Calculated properties

According to LAK ΔSCF on r2SCAN geometries, the O atom (of those within 4 Å) whose 1s level changes most at an O vacancy (charge 0) in amorphous InGaZnO4 of low density (5.24 g/cm³) (remark: not checked against measurements; a learned potential made the glass; some sites aren't minima in HSE06; some sites include a lasting rearrangement of the glass) has an avg. ΔBE(O 1s) (32 sites, vs. mean O BE of the defect-free film) of 0.07 eV, a lowest of 32 site-resolved oxygen 1s binding-energy shifts, with the oxygen mean in the defect-free film taken as zero of -0.81 eV, an O 1s binding energy minus its mean over O atoms in the defect-free film, highest of 32 sites of 0.90 eV, a 1-standard-deviation spread of the O 1s XPS chemical shift over 32 sites of 0.45 eV, a relative O 1s binding energy (O mean in the defect-free film set to zero), mean across the 4 sites with 1 Ga + 2 Zn coordination of 0.40 eV and a relative O 1s binding energy (O mean in the defect-free film set to zero), mean across the 3 sites with 1 Ga + 3 Zn coordination of 0.60 eV.